We ran harmonic transition-state theory on optB88-vdW//rev-vdW-DF2 on the surface reaction CH2CHCCH_ads → CH2CHCC_ads + H_ads on Ti5Si3(0001), Si/Ti termination (remark: the same calculation in rev-vdW-DF2 missed its lab check on barriers; the program warned about an electronic state) and found that its log10 of the forward rate constant in s⁻¹ (200 °C) is -0.9, its log10 of the forward rate constant in s⁻¹ (300 °C) is 1.6, its log10 of the forward rate constant in s⁻¹ (400 °C) is 3.4, its log10 of the backward rate constant in s⁻¹ (300 °C, per site at unit coverages) is -2.9 and its log10 of the reaction probability per collision from the gas (300 °C) is 0.0.
When a Si vacancy near the interface of Si3N4 on Si(111) (3.7 Å into the Si from interface 1, at a site bonded to 4 Si, Fermi level at the VBM of Si, against Si) is calculated with HSE06 (remark: one site in one model; not checked against measurements), the formation energy (charge +2) is 2.37 eV.
When a free-standing 0.47 nm thick (01-11) film of Ta2N (P-3m1) (6 atomic layers, both faces Ta-terminated and cut 0.18 Å above the next N layer, 300 K, current along [2-1-10]) is calculated with PBEsol + non-self-consistent spin-orbit coupling on rescaled r2SCAN geometries (remark: not checked against measurements; very sensitive to the Fermi level), the ballistic conductance per width (Fermi level shifted by -0.2 eV) is 2.63 G₀/nm, the ballistic conductance per width (Fermi level shifted by -0.1 eV) is 2.52 G₀/nm, the ballistic conductance per width (Fermi level shifted by +0.1 eV) is 3.85 G₀/nm and the ballistic conductance per width (Fermi level shifted by +0.2 eV) is 4.38 G₀/nm.
We ran HSE06 ΔSCF on r2SCAN+rVV10 geometries on a surface O atom (bonded to 3 Hf, and to Zr of the adsorbate; 1.4 Å below the adsorbate-free surface's top heavy atom) beside the adsorbed product of the step O-H* + Zr(NMe2)4 → O-Zr(NMe2)3* + HNMe2 on hydroxylated (-111) surface of monoclinic HfO2 (2.3 terminal OH/nm², 2.3 bridging OH/nm², 2.3 H2O/nm²) (θ = 0.76 nm⁻²) (remark: its lab check passed, but had no case like this; the product may have lower forms) and found that its core-level O 1s binding energy (from the vacuum level of the adsorbate-free surface, calibrated to one measured line) is 534.73 eV and its core-level O 1s binding-energy shift (relative to the substrate's own line) is 0.01 eV.
When a short-circuited NbN(111)/Hf0.5Zr0.5O2(001)/NbN(111) capacitor with a polar Pca2_1 film and Nb-terminated electrodes (ordered alloy, 8 cation layers thick, NbN (NaCl structure) strained to the film's in-plane lattice, single-domain state, abrupt interfaces, polarization zero at cubic fluorite) is calculated with LDA on r2SCAN+rVV10 geometries (remark: the same calculation in HSE06 missed its lab check; an electrode reconstructed; a band edge may be pinned at the Fermi level; electrons in the film probably pin an interface's barrier), the electron barrier (interface that the polarization points toward) is 0.33 eV.
We ran B2GP-PLYP-D3(BJ)//ωB97X-D3(BJ) on the gas-phase dissociative ionization e⁻ + VEt3(OH) → VEt2(OH) + C2H5⁺ + 2 e⁻ (remark: not checked against measurements) and found that its thermochemical threshold energy at 0 K is 10.23 eV.
We ran PBEsol ΔSCF on r2SCAN+rVV10 geometries on an N atom (in a molecule with no bond to the surface; bonded to 2 N; accepting an H bond from O) of intact adsorbed benzotriazole on (OH + H)/Si(100)-(2×1) (one pair per dimer, all OH on one side of the row) (θ = 0.85 nm⁻²) (remark: its lab check passed, but had no case like this; the surface is metastable, as it has a lower form; less sure, as electrons probably drifted into a level that the hole pulls down) and found that its core-level N 1s binding energy (from the vacuum level of the adsorbate-free surface, calibrated to one measured line) is 405.87 eV.
We ran binary-encounter-Bethe (BEB) theory on G0W0 levels//ωB97X-D3(BJ) on gaseous MoMe(CO)2 (name: dicarbonyl(methyl)molybdenum) (remark: not checked against measurements) and found that its peak total electron-impact ionization cross section is 16.6 Å² and its electron energy at the peak of the ionization cross section is 76 eV.
We ran r²SCAN on F on O's site in amorphous In-Ga oxide (In:Ga = 3:1) (at an O site originally bonded to Ga at 1.95 Å, In at 2.14 Å, In at 2.26 Å, In at 2.45 Å, Fermi level at the conduction band minimum, against ½F2 and ½O2) (remark: a learned potential made the glass; not checked against measurements; one site in one model; includes a lasting rearrangement of the glass) and found that its formation energy (charge +1) is -1.51 eV.
When a Si dangling bond with three N back-bonds where As replaces the Si, near the Si3N4/GaN interface on the polar faces (5.1 Å deep in a-Si3N4 on N-face GaN (000-1), interface 2) is calculated with HSE06 (remark: one site in one model; this method missed its lab check), the transition level above valence band of GaN (0/-1) is 2.81 eV.
When the TiF4⁺ + CO + 2e⁻ channel in electron ionization of gas-phase TiF4(CO) is calculated with CCSD(T)//ωB97X-D3(BJ) (remark: not checked against measurements), the thermochemical threshold energy at 0 K is 14.61 eV.
We ran harmonic transition-state theory on RPBE//rev-vdW-DF2 on the transfer of one hydrogen atom from CH3CH2OH* to the surface, leaving CH2CH2OH*, on Rh(111) initially covered with 1.9 Cp rings/nm² (simulation cell of 1.57 nm² in the surface plane) (remark: any barrier to entering the layer is left out) and found that its log10 of the reaction probability per collision from the gas (300 °C, if the layer doesn't block it) is -14.7.
When one impact of a neutral 50 eV Ar atom on α-cristobalite SiO2(101) with 4.9 OCH3 per nm² (incident along the normal, on a line that passes 2.00 Å from H 1.9 Å above the top and 1.51 Å from H 0.6 Å above the top, slab at 0 K, at the moment of the greatest force on the projectile) is calculated with r2SCAN+rVV10 on r2SCAN geometries (remark: not checked against measurements; one trajectory, not a mean), the potential energy (relative to the slab at rest and the projectile far away) is 27.04 eV.
We ran RPBE ΔSCF on r2SCAN+rVV10 geometries on a Hf atom (bonded to 4 O, and to Mo of the surface) of intact adsorbed Hf(OEt)4 on bare Mo(110) slab (θ = 0.65 nm⁻²) (remark: not checked against measurements; less sure for a transition metal in a compound) and found that its core-level Hf 4f7/2 binding-energy shift (relative to Hf bonded to 4 O in gaseous Hf(OEt)4, after adding the adsorbate-free surface's work function) is -1.52 eV.
When the band of the Mo-O stretch of O bonded to Mo (mixed with the bend of OH bonded to Si; one mode per cell) at the reacting site after the step O-H* + MoO2Cl2 → O-MoO2Cl* + HCl on 4H-SiC(0001), with one OH on each top Si atom (1.0 nm² cell) is calculated with rev-vdW-DF2 (remark: not checked against measurements; an idealized termination; the product may have lower forms), the infrared intensity (per cell, field normal to the surface) is 120 km/mol.
We ran rev-vdW-DF2 on AlI3* → AlI2* + I* on Cl-precovered Al/Ir-terminated IrAl(110) (7.8 Cl/nm²) (simulation cell of 1.02 nm² in the surface plane) (remark: the barrier may be too high, as the path starts above the reactants' lowest state; the saddle is mainly another motion than the bond's breaking) and found that its Al-I distance in the transition state (breaking bond) is 2.70 Å, its magnitude of the transition state's imaginary frequency (rigid slab) is 16 cm-1, its net Bader charge on the adsorbate in the transition state is 0.49 e and its zero-point correction to the forward barrier is -0.01 eV.
We ran HSE06 ΔSCF on an In atom (bonded to 5 O at 1.99 to 2.39 Å; 4.2 Å from the defect's centre; 1.2 Å into the amorphous InGaZnO4 from the interface) at N on O's site with added H (charge +6; 0.2 Å into the amorphous InGaZnO4 from the interface) in a stack of bilayer model 2 of a-SiO2 on top of a-InGaZnO4 (remark: atoms' shifts narrowly missed their lab check; one small model of the interface; includes a wider rearrangement of the stack; an unsure alignment) and found that its core-level In 3d binding-energy shift (relative to the mean line inside the amorphous InGaZnO4 without the defect) is 1.49 eV.
We ran ωB97M-V//r2SCAN+rVV10 on HNMe2 adsorbed on GaN(0001), with H on three in four of the top Ga atoms (intact molecule, surface coverage 0.95 nm^-2) (remark: not checked against measurements; the slab has an unscreened polarization field; a bond of the surface opens) and found that its adsorption energy (negative if bound) is -1.91 eV.
When the Si-H pair (Si_{Zr}–H_{i}) in monoclinic zirconium dioxide (P2_1/c, monoclinic) (charge state 0, total spin 1/2, approximate point group C1) is calculated with HSE06 (remark: this charge is never the stable one), the net spin on all the H atoms is 0.23 electrons, the net spin on all the O atoms is 0.35 electrons, the net spin on all the Si atoms is 0.39 electrons and the net spin on all the Zr atoms is 0.03 electrons.
When a Ga-site vacancy close to the interface of SiO2 on the polar Al0.25Ga0.75N faces (5.8 Å into the Al0.25Ga0.75N from interface 1, the metal face, (0001), of Al0.25Ga0.75N against SiO2, site bonded to 4 N) is calculated with HSE06 (remark: one site in one model; not converged with the cell's size; an unsure charge correction; this method missed its lab check; includes rebonding), the vertical level above valence band of Al0.25Ga0.75N (charge -1 to -2) is 2.41 eV, the relaxation energy after the vertical transition (charge -1 to -2) is 0.71 eV, the vertical level above valence band of Al0.25Ga0.75N (charge -2 to -1) is 1.09 eV, the relaxation energy after the vertical transition (charge -2 to -1) is 0.60 eV and the mass-weighted displacement ΔQ between the charge states (-1/-2) is 4.1 amu^½ Å.
We ran transition-state theory on r2SCAN+rVV10 on the reaction Ge-O + HCl → Ge-Cl + H-O of one molecule with one Ge-O bond in amorphous GeO2 (at one 1.74 Å bond picked as typical, with the attacked Ge bonded to 4 O, and the leaving O to 2 Ge at an angle of 126° to the bond) (remark: not checked against measurements; a learned potential made the glass; the highest of 2 saddles; rough, as the saddle's unstable mode wasn't resolved; the attacked bond doesn't fully break; no tunnelling or back reaction) and found that its log10 of the prefactor in s⁻¹ (including the zero-point term, 900 °C) is 11.8.
When cobalt at the (21-31) twin interface in hexagonal close-packed ruthenium (on Ru sites, solute coverage 3.21 atoms/nm²) is calculated with r2SCAN + Landauer transport (remark: this method missed its lab check on pure metals' clean boundaries; what a magnetic solute adds depends strongly on the functional; the functionals differ on the solute's moment; may not be converged), the specific resistance of one spin channel alone (spin up) is 1.59 fΩ m² and the specific resistance of one spin channel alone (spin down) is 1.57 fΩ m².
When the product complex of the gas-phase silylation Ir(acac)3 + SiH4 → Ir(SiH3)(acac)2 + Hacac (singlet; Hacac: acetylacetone (enol), acac: acetylacetonate) is calculated with PW6B95-D3(BJ)//ωB97X-D3(BJ) (remark: not checked against measurements), the enthalpy at 298 K relative to the separated reactants is -26.6 kJ/mol.
When the wet-etch step in which HF in water breaks the Sc-O bond of the Sc2O3 cluster model Sc(OH)2(H2O)-OSc(OH)2(H2O) (3 additional explicit water molecules, 1 M etchant, pathway in which the metal first binds the incoming group) is calculated with r2SCAN-D4/SMD//B3LYP-D4 (remark: this method missed its lab check; the change with temperature is unreliable; the metal has fewer neighbors than in many solids, so may react far more easily than its film; the metal may hold too few waters; ωB97M-V's barriers on metals are below measured ones; forms with a further bridge, which can be much lower, were left out), the log10 of the Eyring rate per bond in s⁻¹ (80 °C, 1 mol/L of etchant) is 7.6.
When Mg on Al's site in Ga7AlAs8 (F-43m) (an ordered alloy) is calculated with r2SCAN with HSE06 band edges (remark: this method missed its lab check), the highest stable charge is 0.00 e and the lowest stable charge is -1 e.
We ran ωB97X-D3(BJ) on gaseous LaCl3(NMe3) (name: trichloro(trimethylamine)lanthanum) and found that its zero-point energy is 3.432 eV.
When the recoil ejection of O from the surface of rearranged form of fluorinated β-Ga2O3(010), with terminal F and bridging F (kick 50° from the outward normal at a random open azimuth to the O atom with 3 O-Ga bonds to the surface, 1.75 Å below the highest atom, 1.37 nm² cell at 0 K, single trajectory after a 12.45 eV recoil) is calculated with r2SCAN molecular dynamics, the kinetic energy of the O along the normal (at 82.7 fs) is 0.60 eV.
When gaseous HOCl (name: hypochlorous acid) is calculated with binary-encounter-Bethe (BEB) theory on G0W0 levels//ωB97X-D3(BJ) (remark: not checked against measurements), the total electron-impact ionization cross section at 100 eV is 5.24 Å², the total electron-impact ionization cross section at 200 eV is 4.28 Å², the total electron-impact ionization cross section at 500 eV is 2.56 Å² and the total electron-impact ionization cross section at 1000 eV is 1.56 Å².
We ran HSE06 on Mg on Al's site next to a vacancy of Al in wurtzite AlN (P63mc) (net spin 2 μB at charge 0 and 3 μB at charge -1) (remark: the spin is unsure; may be a broken-symmetry spin state; such energies were too low in their lab check) and found that its vertical emission energy if radiative (electron capture at charge 0) is 3.62 eV, its vertical photoionization energy (electron release from charge -1) is 4.54 eV, its vertical emission energy if radiative (hole capture at charge -1) is 1.06 eV and its vertical photoionization energy (hole release from charge 0) is 1.98 eV.
When a Ge dangling bond (backed by three Si) near the interface of SiO2 on relaxed Si0.75Ge0.25(001) (0.5 Å into the Si0.75Ge0.25 from interface 2, total charge 0, reaction: Ge• + H2O → Ge-OH + H) is calculated with HISS (remark: one path at one site in one model; the released atom ends up bonded, not free; an end point may not be fully relaxed; the path dips below its start; the reactants have a lower arrangement; not checked against measurements), the forward barrier is 1.11 eV and the reaction energy (final less initial state) is 0.24 eV.
When an interstitial Ag atom in cubic scandia is calculated with r²SCAN (remark: the spin is unsure; a lower state may be missing), the unpaired electrons (charge +3) is 2, the unpaired electrons (charge +2) is 1, the unpaired electrons (charge +1) is 0.0, the local moment on the Ag atom (charge +3, in its PAW sphere) is 0.57 μB and the local moment on the Ag atom (charge +2, in its PAW sphere) is 0.34 μB.
When an O atom (bonded to 1 Ga and 2 Zn; 3.78 Å from the defect) at interstitial H (charge -1; as a hydroxyl; nearest metals Ga at 2.4 Å, Zn at 2.4 Å, Zn at 2.5 Å, Ga at 3.0 Å and Ga at 3.4 Å) in gallium zinc oxide (amorphous, 2 Ga per 1 Zn) is calculated with HSE06 on r2SCAN geometries (remark: such values missed their lab check; a learned potential made the glass; metals trap two of the electrons; includes a lasting rearrangement of the glass), the quadrupole coupling C_Q of ¹⁷O is 4.65 MHz.